Simulation summary

Co5Pt6Ni(0 0 1) surface (Immm), 5.6 Å film; MACE-MPA-0 (machine-learned potential); surface energy: 2.10 J/m²